[hybrid DFT (HSE06)] La3SbBiAs [C2/c], at 1.5 GPa: calculated band gap E_g = 0.0 eV